DFT results

Task: estimate the r2SCAN on HSE06 geometries result for N on O's site next to Na on Mg's site in MgO (Fm-3m) (charge -1, spin 1/2, about C4v symmetry, nucleus: Mg with 5 O at 2.05 to 2.11 Å and 1 N at 2.10 Å, 2.1 Å from the atom with the most spin).
Answer: quadrupole coupling eQVzz/h of ²⁵Mg 0.52 MHz and net spin on the atom (in its Voronoi cell) 0.049 electrons

Q: What does r2SCAN on HSE06 geometries give for Be on C's site next to Mg on C's site in C (Fd-3m) (charge +1, spin 1/2, about Cs symmetry, nucleus: Mg with 1 Be at 1.91 Å and 8 C at 2.02 to 2.58 Å, part of the defect, 2.02 Å from the atom with the most spin)?
A: The quadrupole coupling eQVzz/h of ²⁵Mg is -17.2 MHz and the net spin on the atom (in its Voronoi cell) is 0.050 electrons.